Computed values

compound; space group; system; theory; average displacement of first-nearest-neighbor atoms away from the defect site [Å]; largest displacement magnitude among host-lattice atoms [Å]
Br6 K2 Ru1; No. 12; neutral vacancy on the K sublattice, cell size N_atoms = 36; r2SCAN meta-GGA; 0.034; 0.165
ordered CsCaP0.5As0.5; No. 99; neutral vacancy on the Cs sublattice (next to 2 As, 4 Ca, 4 Cs and 4 P), cell size N_atoms = 48; r2SCAN meta-GGA; -0.084; 0.303
Ba1 Se3; No. 7; neutral vacancy on the Ba sublattice, cell size N_atoms = 32; GGA-PBEsol; -0.082; 0.290
ordered Ga0.75Al0.25P0.75As0.25; No. 25; neutral vacancy on the Al sublattice (next to 2 As and 2 P), cell size N_atoms = 32; r2SCAN meta-GGA; -0.040; 0.114
Al9 Nb1 Ti1 W1; No. 8; neutral vacancy on the Al sublattice (next to 8 Al, 3 Ti and 1 W), cell size N_atoms = 36; r2SCAN meta-GGA; -0.043; 0.164
Na2 Nb1 S4 V1; No. 187; neutral vacancy on the S sublattice (6-fold site), cell size N_atoms = 32; r2SCAN meta-GGA; -0.033; 0.035
Co1 Ni2 Y3; No. 123; neutral vacancy on the Co sublattice, cell size N_atoms = 24; GGA-PBEsol; 0.009; 0.065
ordered In0.5Ga0.5P0.25Sb0.75; No. 156; neutral In antisite on the Ga site (next to 1 P and 3 Sb), cell size N_atoms = 32; r2SCAN meta-GGA; 0.119; 0.145
Pd2 Sc1 Ti1; No. 123; neutral vacancy on the Ti sublattice, cell size N_atoms = 32; r2SCAN meta-GGA; 0.154; 0.154
Au2 Pt3; No. 164; neutral vacancy on the Pt sublattice (next to 6 Au and 6 Pt), cell size N_atoms = 35; r2SCAN meta-GGA; -0.046; 0.085
ZrRh3Ge2; P63/mmc; neutral Ge-on-Rh antisite (11-fold site), 36-atom cell; r2SCAN meta-GGA; 0.014; 0.152
In1 Mg1 Pd1 Ti1; No. 99; neutral vacancy on the In sublattice, cell size N_atoms = 32; r2SCAN meta-GGA; -0.054; 0.108
Ag1 Ca2 Pd3; No. 166; neutral vacancy on the Pd sublattice, cell size N_atoms = 24; r2SCAN meta-GGA; -0.031; 0.081
B1 Ge3 Ta5; No. 193; neutral vacancy on the Ge sublattice, cell size N_atoms = 36; r2SCAN meta-GGA; -0.043; 0.101
Ag1 Au6 Sr2 Zn1; No. 12; neutral vacancy on the Au sublattice (site 2 of 2), cell size N_atoms = 30; r2SCAN meta-GGA; -0.087; 0.200
Au4 Sc1; No. 12; neutral vacancy on the Au sublattice, cell size N_atoms = 30; r2SCAN meta-GGA; -0.054; 0.085